DFT results

Calculations on Sb on Ge's site in Y4GeO8 in Pnma with r²SCAN with HSE06 band edges yield a transition level ε(−1/0) measured from the VBM of 2.35 eV and a transition level ε(−1/0) measured down from the CBM of 2.65 eV.
Calculations on B on Be's site in wurtzite BeO in P63mc with PBE0 yield a transition level ε(−1/+1) measured from the VBM of 7.81 eV and a transition level ε(−3/−1) measured from the VBM of 8.79 eV.
Calculations on a lithium-on-zinc substitution (Li_Zn) in ZnHgS₂ in Cm (Wyckoff position 2a (0.75, 0, 0.24)) with HSE06 hybrid DFT yield a transition level ε(−1/+1) measured from the VBM of 0.22 eV and a transition level ε(−1/+1) measured down from the CBM of 1.30 eV.
Calculations on antisite yttrium on the copper sublattice (Y_Cu) in CuYBaSe₃ in Cmcm with HSE06 hybrid DFT (remark: further charges may be stable) yield a transition level ε(+1/+2) measured from the VBM of 1.63 eV, a transition level ε(+1/+2) measured down from the CBM of 0.15 eV, a transition level ε(0/+1) measured from the VBM of 1.74 eV and a transition level ε(0/+1) measured down from the CBM of 0.04 eV.